Calculated properties

LDA predicts that Cu2ZnZrSe4 (space group I-42m) (remark: doubtful: it includes the strain energy of another functional's geometry) has an energy of formation of -0.58 eV/atom. r2SCAN predicts that AgCu₂Zn (space group No. 123) has an energy of formation of 0.01 eV/atom. r2SCAN gives GePtZr (space group No. 186) an energy of formation of -1.05 eV/atom. mBEEF predicts that Au₂TlY (space group No. 225) has an energy of formation of -0.67 eV/atom. r²SCAN+SOC predicts that CNbSnTi (space group No. 186) has an energy of formation of -0.68 eV/atom. r2SCAN predicts that Au₂Ta (space group No. 139) has an energy of formation of 0.04 eV/atom. BEEF-vdW gives RuW₄ (space group No. 139) an energy of formation of 0.16 eV/atom. HSE06 predicts that InMg₅Zn (space group No. 123) (remark: doubtful: it includes the strain energy of another functional's geometry) has an energy of formation of -0.02 eV/atom.